Calculated properties

VMn2Ga5 (I4/mmm); r²SCAN; enthalpy of formation: -0.17 eV/atom
Ti$_{5}$Co$_{4}$In (P4/mmm, No. 123); r²SCAN; enthalpy of formation: -0.35 eV/atom
Ca$_{2}$NiIr (R3m, No. 160); r2SCAN+rVV10; enthalpy of formation: -0.22 eV/atom
La$_{2}$PSe (R$\bar{3}$m, No. 166); r2SCAN+rVV10; enthalpy of formation: -2.13 eV/atom